Task: estimate the r2SCAN on r2SCAN+rVV10 geometries result for one N2 molecule in CaMgSi2O6 in non-crystalline form (deepest energy well in a single cell, centered 2.26 Å from the closest atom of the undisturbed matrix, with a closest contact of 2.43 Å between N and O) (remark: not checked against measurements; a learned potential made the glass).
Answer: solution energy E_sol (gas-phase reference, negative = bound) 0.79 eV

Task: estimate the LAK on r2SCAN geometries result for an In atom (bonded to 6 O; 3.86 Å from the defect) at interstitial H (charge -1; as a hydroxyl; nearest metals In at 2.5 Å, In at 2.6 Å, In at 2.7 Å, Ga at 2.8 Å and Ga at 3.1 Å) in amorphous In-Ga mixed oxide with a molar In-to-Ga ratio of 2:1 (remark: such values missed their lab check, which had only other elements; a learned potential made the glass; metals trap two of the electrons, and in HSE06 such forms are almost never as stable as charge +1; includes a lasting rearrangement of the glass).
Answer: C_Q(¹¹⁵In) 202 MHz

Task: estimate the r2SCAN on r2SCAN+rVV10 geometries result for a free-standing (011) slab of polar orthorhombic (Pca21) Hf0.5Zr0.5O2 with 6 cation layers (polarized along c, alternating planes of hafnium and zirconium, F⁻ attached to the positive face and fluorine substituted for oxygen on the negative face, 1 of each per 37 Å²) (remark: not checked against measurements; the bare film is only metastable).
Answer: energy of reaction of HF with the clean slab to give surface charges and H2O, per charge pair (negative if downhill) -4.176 eV

Task: estimate the r²SCAN result for Ti_i in amorphous AlN (q = +1 e, averaged over the simulation cells) (remark: a learned potential made the glass).
Answer: q_Bader(Ti) at the starting point of migration 1.67 e, total magnetisation at the starting point of the migration path 1 μ_B, nearest-neighbor distance of Ti in the initial state of migration 1.92 Å and glass strain energy at the initial minimum of the migration path 5.68 eV

Q: What does PBEsol on r2SCAN geometries give for V in solid solution in AlRh [Pm-3m] (element-rich limits at μi = μi(pure element) or where a vacancy formation energy reaches zero, other compounds neglected) (remark: the same calculation in r2SCAN missed its lab check; this route is in doubt)?
A: The equilibrium activation energy Q for diffusion via Rh vacancies in the Rh-rich limit, measured from its lowest-energy site is 7.82 eV and the equilibrium activation energy Q for diffusion via Rh vacancies in the Al-rich limit, measured from its lowest-energy site is 3.49 eV.

Q: What does r2SCAN with half a core hole give for an O atom (neighbours Ga at 1.87 Å (which has 4 O), Zn at 1.90 Å (3 O), Zn at 1.97 Å (4 O), Zn at 2.15 Å (4 O); 2.75 Å from the defect) at an O vacancy (charge +2; the missing O was bonded to 4 Zn; nearest metals Zn at 2.3 Å, Zn at 2.5 Å, Zn at 2.7 Å, Zn at 2.7 Å and Ga at 3.3 Å) in amorphous Ga-Zn oxide (Ga:Zn = 1:1) (remark: such values missed their lab check; a learned potential made the glass)?
A: The O K-edge XAS onset shift vs. the same atom in the defect-free structure is -0.11 eV and the defect-induced shift of the same atom's O K-edge absorption centroid is 0.05 eV.

Task: estimate the rev-vdW-DF2 result for CH2CHCHN(CH2)CH2* → CH2NCH2* + CH2CHCH* on O-precovered, Si-terminated NiSi2(111) (7.8 O/nm²) (in-plane cell area 1.15 nm²) (remark: this method missed its lab check on clean surfaces' barriers; the layer has a lower arrangement that the search missed; the surface itself rearranges; counts from the reactant's rearranged layer; the search may have missed a lower arrangement of the layer; may include a further rebuilding of the surface).
Answer: ΔETS relative to the clean surface (gas-phase reference for both) 0.30 eV

Q: What does binary-encounter-Bethe (BEB) theory on G0W0 levels//ωB97X-D3(BJ) give for gaseous HfCp(OMe)2 (name: (cyclopentadienyl)dimethoxohafnium) (remark: not checked against measurements)?
A: The Maxwellian electron-impact ionization rate coefficient at Te = 2 eV is 2.2e-15 m³/s, the Maxwellian electron-impact ionization rate coefficient at Te = 3 eV is 1e-14 m³/s, the Maxwellian electron-impact ionization rate coefficient at Te = 5 eV is 4.9e-14 m³/s and the Maxwellian electron-impact ionization rate coefficient at Te = 10 eV is 2.1e-13 m³/s.

Q: What does G0W0@r2SCAN + r2SCAN relaxation energies give for Mo on C's site in Si2CN4 [Aea2] (remark: less sure for a partly filled d or f shell; the host's gap may be too narrow; not converged with the cell's size; not checked against measurements)?
A: The transition level ε(2+/+) measured from the VBM is 2.01 eV and the transition level ε(-/2-) measured from the VBM is 4.77 eV.

Q: What does r²SCAN give for ZnSe:N (F-43m, N_N = 3.4×10²⁰ cm⁻³, 1.56% of Se sites) (periodically repeated neutral dopants, lattice constants fixed at the undoped r2SCAN values, no SOC) (remark: not checked against measurements)?
A: The hole–dopant scattering potential (rms matrix element × cell volume) for states 0.48 Å⁻¹ apart and 0.13 eV from the band edge is 15 eV Å³.

Q: What does r²SCAN give for a Zn atom (bonded to 5 O; 3.86 Å from the defect) at an O vacancy (charge 0; the missing O was bonded to 3 In and 1 Zn; nearest metals Zn at 1.6 Å, In at 2.1 Å, In at 2.3 Å, In at 2.8 Å and In at 2.9 Å) in amorphous 5:1:6 indium-gallium-zinc oxide (remark: not checked against measurements; a learned potential made the glass; with the core hole its sign may differ)?
A: The initial-state Zn 1s binding energy relative to the average for zinc in the defect-free film is 0.12 eV and the ΔEB(Zn 1s, initial state) with respect to the same site in the defect-free cell is -0.01 eV.

Q: What does r²SCAN give for a Zn atom (with a share of the trapped electrons; neighbours O at 1.96 and 1.97 Å; nearest metal Zn at 2.42 Å; 1.66 Å from the defect) at an O vacancy with one H 4.2 Å away (charge -1; as H on metal; the missing O was bonded to 4 Zn; the metals nearest to the vacant site are Zn at 1.5 Å, Zn at 1.7 Å, In at 2.1 Å, Zn at 2.7 Å and Zn at 3.3 Å) in amorphous 1:1:4 indium-gallium-zinc oxide (remark: a learned potential made the glass; it may ionize in a larger cell; metals trap two of the electrons, and in HSE06 such forms are almost never as stable as charge +1)?
A: The sphere-projected s population difference for the same atom (defective minus defect-free) is 0.16.

Q: What does DD-r2SCAN give for the vacancy–B complex (V_{N}–B_{Al}) in wurtzite AlN (spin-polarized, total moment 0 μB at charge state +1 and 1 μB at charge state 0)?
A: The configuration coordinate displacement ΔQ for the +1/0 transition is 1.10 amu^½ Å and the maximum atomic displacement between charge states +1 and 0 is 0.22 Å.

Task: estimate the RPBE on r2SCAN geometries result for Y_i in amorphous Cu50Zr50 (largest interstitial voids as initial sites, relaxed, arithmetic mean over sites) (remark: not checked against measurements; a learned potential made the glass; some hops end in hardly any well).
Answer: E_sol at the TS of the minimum-barrier hop (vs. bulk Y) 2.27 eV

Task: estimate the r2SCAN-D4//rev-vdW-DF2 result for solid Os(CO)4Cl2 (molecular crystal, space group C2/c, 2 formula units per primitive cell) (remark: the same calculation in rev-vdW-DF2 missed its lab check on differences between like compounds).
Answer: energy of sublimation in the static-lattice approximation 93.8 kJ mol⁻¹, molar enthalpy of sublimation at T = 298 K 88.5 kJ mol⁻¹ and D4 dispersion contribution to the static sublimation energy 43.9 kJ mol⁻¹

Task: estimate the r²SCAN result for an O atom (bonded to 2 In, 1 Ga and 1 Zn; 3.53 Å from the defect) at interstitial H (charge +1; as a hydroxyl; nearest metals Ga at 2.4 Å, In at 2.6 Å, Ga at 2.7 Å, Ga at 2.7 Å and In at 3.2 Å) in amorphous 3:2:1 indium-gallium-zinc oxide (remark: such values missed their lab check; a learned potential made the glass).
Answer: ¹⁷O C_Q 3.10 MHz and η (EFG) 0.62